First-principles data

amorphous InGaZnO4 with 6.9 OH per nm², O atom (in a molecule with no bond to the surface; bonded to C; one of 6 alike) of intact adsorbed Mo(CO)6, coverage 0.86 per nm² by PBEsol ΔSCF on r2SCAN+rVV10 geometries (remark: its lab check passed, but had no case like this; one small patch, and a learned potential made the glass; the surface is metastable, as it has a lower form) -> O 1s BE (vs. E_vac of the adsorbate-free surface, one-point calibration to experiment) 538.64 eV, O 1s core-level shift with respect to the substrate line 3.99 eV
SiH2Cl2 adsorbed on the clean α-Al2O3(1-102) surface, coverage 0.82 per nm², intact by RPBE-D3//r2SCAN+rVV10 (remark: not checked against measurements) -> adsorption energy, defined as E(adsorbate/surface) − E(surface) − E(free adsorbate) -1.92 eV
Ge dangling bond with three Ge back-bonds in the near-interface region of Ge(001) covered by Al2O3, 0.7 Å into the Ge from interface 1, the upper (001) face of Ge against Al2O3, total charge 0, reaction: Ge-H → bare Ge + H on a nearby anion by r2SCAN + transition-state theory with a kT/h prefactor (remark: one path at one site in one model; not checked against measurements) -> zero-point-corrected log10 of the reverse reaction rate in s⁻¹ at 125 °C -0.8, zero-point-corrected log10 of the reverse reaction rate in s⁻¹ at 400 °C 5.1
GaN, Sc_Ga–Sn_Ga, charge +1 by DFT (r2SCAN) -> Bader atomic charge at a single N site (distance to defect centre: 1.2 Å) -1.64 e, Bader atomic charge at a single N site (distance to defect centre: 2.2 Å) -1.67 e, mean Bader charge per atom for 2 N atoms lying 2.6 Å from the defect center -1.60 e, mean Bader charge per atom for 2 Ga atoms lying 2.8 Å from the defect center 1.62 e, mean Bader charge per atom for 2 N atoms lying 3.2 Å from the defect center -1.66 e, Bader atomic charge at a single N site (distance to defect centre: 3.5 Å) -1.60 e
TiN(111)/o-Hf0.5Zr0.5O2/TiN(111) heterostructure with extra O at an areal density of 5.6 nm⁻², O atom (bonded to 2 Hf at 1.99 to 2.21 Å and 2 Zr at 2.12 to 2.65 Å; 2.7 Å from the defect's centre; 4.0 Å into the orthorhombic Hf0.5Zr0.5O2 from the electrode's outer plane that the polarization points towards) at H on O's site (1.9 Å into the orthorhombic Hf0.5Zr0.5O2 from the electrode's outer plane that the polarization points towards) in a stack by DFT (r2SCAN) (remark: one small model of the interface; the oxide has a head-to-head domain wall) -> ground-state atoms-in-molecules (AIM) charge on O -1.34 e, electron gain on the core-hole atom in bands within about 1 eV of the Fermi level 0.00
Si(100)-(2×1) with every dimer capped by one NH2 and one H, the NH2 groups aligned on one side of the row, surface Si atom (bonded to H and 2 Si, and to C of the adsorbate; 1.6 Å below the adsorbate-free surface's top heavy atom) beside reacted C2H4 (inserted into a surface Si-Si bond), coverage 0.85 per nm² by HSE06 ΔSCF on r2SCAN+rVV10 geometries (remark: other products may be lower) -> Si 2p3/2 BE (vs. E_vac of the adsorbate-free surface, one-point calibration to experiment) 103.84 eV, Si 2p3/2 core-level shift with respect to the substrate line 0.48 eV
trigonal Nb2N in P-31m, point defect Os_N, the lowest of the inequivalent sites, rich limits set by the pure elements or spontaneous vacancies, ignoring other compounds by DFT (r2SCAN) (remark: not checked against measurements) -> defect formation energy of dissolved Os, Nb-rich chemical potentials, bulk Os reference 4.38 eV, defect formation energy of dissolved Os, N-rich chemical potentials, bulk Os reference 7.53 eV
adsorbed Mo(C6H6)(CO)3 on Mo(110) with preadsorbed O at 9.1 atoms/nm², 1.75 nm² cell by RPBE//rev-vdW-DF2 (remark: the same calculation in rev-vdW-DF2 missed its lab check on clean surfaces) -> energy of adsorption (negative = exothermic) -1.64 eV
clean AlN(10-10) surface, etch step SOCl2(g) → Cl (on 1 Al) + SOCl (on 1 Al and 1 N), with the surface's Al-N formed, and Al-N parted (SOCl2 breaking its S-Cl bond), 0.93 nm² cell by r2SCAN+rVV10 (remark: not checked against measurements; a lower product lies off this path; crowded by its periodic images) -> energy change on forming the product from the separated reactants -4.97 eV
Ga-Zn-O in the amorphous phase (Ga:Zn at. ratio 1:1), O atom (bonded to 2 Ga and 2 Zn; to 1 Ga and 2 Zn without the defect; 3.14 Å from the defect) at an O vacancy (charge +2; the missing O was bonded to 2 Ga and 1 Zn; nearest metals Zn at 1.8 Å, Ga at 2.0 Å, Ga at 2.4 Å, Ga at 3.0 Å and Zn at 3.2 Å) by DFT (r2SCAN) (remark: such values missed their lab check; a learned potential made the glass) -> ¹⁷O NMR quadrupolar coupling parameter C_Q 2.43 MHz, quadrupolar asymmetry 0.80
W2N in I41/amd, Cr migration by the interstitial mechanism by RPBE on r2SCAN geometries (remark: not checked against measurements; the host's order may not be its lowest) -> barrier to long-range 3D migration 0.90 eV, formation energy of the highest transition state for Cr migration, referenced to bulk Cr 5.90 eV
tetragonal BaTiO3 in P4mm, tetragonal perovskite structure, in shear on (010) along [101], other stresses relaxed by DFT-PBEsol (remark: in r2SCAN the structure is unstable, or nearly so, even before it's strained) -> Cauchy shear stress at 1.4% shear strain 1.24 GPa
clean Ru(0001) surface, band of the antisymmetric C-H stretch of CH3 bonded to C (4 modes per cell) at the reacting site after the step ZnEt* → Zn* + Et* (earlier: ZnEt2 dissociates at its bond to Et), 1.0 nm² cell by DFT-PBEsol (remark: the product may have lower forms) -> avg. bond length (stretching bonds) 1.103 Å
tetragonal HfSiO4 in I4_1/amd, B_Si–F_O, charge -1, spin 1/2, about Cs symmetry, nucleus: Si with 4 O at 1.65 to 1.70 Å, 2.55 Å from the atom with the most spin by hybrid DFT (HSE06) (remark: this charge is never the stable one) -> site spin magnetisation (Voronoi-cell integration) 0.157 electrons, atomic s spin population ρs (PAW sphere) 0.014 electrons, p-orbital spin population in the atom's PAW sphere 0.037 electrons, d-projected spin magnetization within the atom's PAW sphere 0.025 electrons
Ti at the Σ11 (332)[1-10] symmetric tilt grain boundary in fcc Al, 0.89 solute atoms per nm² by RPBE (remark: the same calculation in r2SCAN missed its lab check) -> E_seg at the most stable site (reference: most stable site in bulk Al, negative = bound) -0.05 eV
gaseous IrCl2, name: iridium dichloride by binary-encounter-Bethe (BEB) theory on G0W0 levels//ωB97X-D3(BJ) (remark: not checked against measurements) -> total ionisation cross section σ_ion for 70 eV electrons 12.7 Å², total ionisation cross section σ_ion for 100 eV electrons 12.2 Å², total ionisation cross section σ_ion for 200 eV electrons 9.61 Å², total ionisation cross section σ_ion for 500 eV electrons 5.61 Å², total ionisation cross section σ_ion for 1000 eV electrons 3.39 Å²
the reaction N2O* → N2* + O* on Ir(111) precovered with 7.8 CO per nm², 1.03 nm² cell by RPBE//rev-vdW-DF2 (remark: not checked against measurements; the layer rearranges into a higher form than its reference, and a lower one may exist) -> energy of reaction with all species adsorbed separately -2.06 eV
bare monoclinic HfO2(001), O atom (bonded to O, and to O of the surface) of intact adsorbed O3, coverage 0.95 per nm² by r2SCAN ΔSCF on r2SCAN+rVV10 geometries (remark: its lab check passed, but had no case like this; the surface is metastable, as it has a lower form; at best metastable, as a reacted form is lower; a bond of the surface opens) -> initial-state contribution to the substrate-referenced oxygen 1s binding-energy shift 4.16 eV
CH3* on Al/Rh-terminated RhAl(110) precovered with 5.9 P*/nm², 1.01 nm² cell by RPBE//rev-vdW-DF2 (remark: the same calculation in rev-vdW-DF2 missed its lab check on clean surfaces) -> energy of adsorption (negative = exothermic) -2.17 eV, change in E_ads with respect to the pristine surface (positive = less strongly bound) -0.81 eV
formation of 2 SiH3* from Si2H6* on the Si termination of HfSi(210) (cell axes ordered b < c < a) by harmonic transition-state theory on r2SCAN+rVV10//rev-vdW-DF2 (remark: the same calculation in rev-vdW-DF2 missed its lab check on barriers; an adsorbate has partly split) -> log10 of the forward rate coefficient in s⁻¹ at 200 °C 6.1, log10 of the forward rate coefficient in s⁻¹ at 300 °C 7.4, log10 of the forward rate coefficient in s⁻¹ at 400 °C 8.2
amorphous In-Ga-Zn oxide (In:Ga:Zn = 3:2:1), O atom (neighbours Zn at 1.96 Å (which has 4 O), In at 1.99 Å (4 O), In at 2.07 Å (5 O)), defect-free, quenched sample 2, 1 eV broadening, energy scale calibrated to ZnO's measured peak by LAK with a full core hole on r2SCAN geometries (remark: not checked against measurements; a learned potential made the glass) -> absolute height of the 1st of 4 peaks in the oxygen K-edge absorption spectrum 0.64 Mb, σ_abs at O K-edge peak 2 of 4 0.97 Mb, maximum cross-section of the 3rd of 4 peaks in the O K-edge absorption spectrum 0.86 Mb, O K-edge absorption cross section at the 4th of 4 peaks 0.33 Mb
cleavage of CH3O* into HCHO* + H* on a D0₂₃ ZrAl3(110) slab terminated by Al by rev-vdW-DF2 (remark: not checked against measurements) -> energy of reaction with all species adsorbed separately 0.87 eV
gaseous TiBr3, name: titanium tribromide by G0W0@ωB97X-D3(BJ)//ωB97X-D3(BJ) (remark: not checked against measurements) -> IE of occupied level 1, numbered from the top with degenerate levels merged 9.5 eV, IE of occupied level 2, numbered from the top with degenerate levels merged 10.8 eV, IE of occupied level 3, numbered from the top with degenerate levels merged 11.5 eV, IE of occupied level 4, numbered from the top with degenerate levels merged 11.6 eV, IE of occupied level 5, numbered from the top with degenerate levels merged 12.3 eV, IE of occupied level 6, numbered from the top with degenerate levels merged 12.9 eV
3R-MoS2, point defect Fe_Mo by hybrid DFT (HSE06) (remark: less sure for a partly filled d or f shell; a charge may not be stable; this method missed its lab check) -> (3−/1−) CTL below the CBM 0.20 eV
α-cristobalite SiO2 cut along the (101) plane and hydroxylated to 4.9 Q³ Si–OH groups per nm², etch step (*CH2)(*O)2SiF + H(g) → (*CH2)(*O)SiHF + *O• (H• breaking the Si-O back bond, from the Si side; CH2 in place of one of the site's O neighbours), 1.63 nm² cell by transition-state theory on r2SCAN+rVV10 (remark: this method missed its lab check on barriers; a lower path may exist; semilocal DFT tends to lower or remove radicals' barriers; the saddle may be that of another motion) -> log10 of the reaction rate per free site in s⁻¹ from the gas phase at 1 Torr and 25 °C -31.3, log10 of the reaction rate per free site in s⁻¹ from the gas phase at 1 Torr and 250 °C -15.8, log10 of the reaction rate per free site in s⁻¹ from the gas phase at 1 Torr and 600 °C -7.5
GaP, point defect Te_P, charge +1, atom: Ga with 3 P at 2.33 Å and 1 Te at 2.64 Å, 2.6 Å from the defect by PBEsol ΔSCF on r2SCAN geometries (remark: such values missed their lab check, which had only other elements; one k-point can split like atoms by about 0.3 eV) -> Ga 2p binding energy shift with respect to the pristine bulk 0.49 eV
the gas-phase ion-pair formation e⁻ + SnCl2(OiPr) → SnCl(OiPr)⁺ + Cl⁻ + e⁻ by CCSD(T)//ωB97X-D3(BJ) (remark: not checked against measurements) -> thermochemical threshold Eth(0 K) 7.48 eV
Si2N2O in Cmc21, Cr on Si's site, charge -1, spin 3/2, about C1 symmetry, nucleus: Si with 1 O at 1.63 Å and 3 N at 1.67 to 1.74 Å, 3.06 Å from the atom with the most spin by DD-PBE0 on HSE06 geometries -> site spin magnetisation (Voronoi-cell integration) 0.007 electrons
Si on Al's site near the interface of amorphous Al2O3 on amorphous InGaZnO4, 0.9 Å into the amorphous Al2O3 from interface 1 by TASK (remark: one site in one model; shallow levels aren't counted) -> equilibrium charge state over the entire bandgap of amorphous InGaZnO4 1 e
the reaction SiH3N(CH3)2* → SiH2N(CH3)2* + H* on Si-terminated Mo3Si(110) precovered with 17.7 Mo per nm², 1.35 nm² cell by r2SCAN+rVV10//rev-vdW-DF2 (remark: the same calculation in rev-vdW-DF2 missed its lab check on clean surfaces' barriers; it may split as it lands; the saddle is mainly another motion than the bond's breaking) -> activation barrier relative to the adsorbed reactant 0.36 eV
SiH2I2 adsorbed on the silicon-terminated (112) face of tetragonal MoSi2 already covered with 6.5 bromine atoms per square nanometer, 1.24 nm² cell by r2SCAN+rVV10//rev-vdW-DF2 (remark: the same calculation in rev-vdW-DF2 missed its lab check on clean surfaces; the surface itself rearranges; the layer has a lower arrangement that the search missed) -> energy of adsorption (negative = exothermic) -0.50 eV, change in E_ads with respect to the pristine surface (positive = less strongly bound) 0.14 eV
In-Ga-O in the amorphous phase (In:Ga at. ratio 1:1), In atom (neighbours O at 2.04, 2.10, 2.10, 2.21, 2.30 and 2.32 Å; nearest metal Ga at 2.85 Å; 3.93 Å from the defect) at an O vacancy (charge +2; the missing O was bonded to 1 In and 2 Ga; nearest metals Ga at 1.7 Å, Ga at 1.8 Å, In at 2.1 Å, Ga at 2.9 Å and Ga at 3.2 Å) by HSE06 ΔSCF on r2SCAN geometries (remark: not checked against measurements; a learned potential made the glass; includes a lasting rearrangement of the glass; without the cell's charged background, about 0.2 eV higher per unit of positive charge) -> In 3d XPS binding energy shift vs. the mean over In atoms in the defect-free film -0.08 eV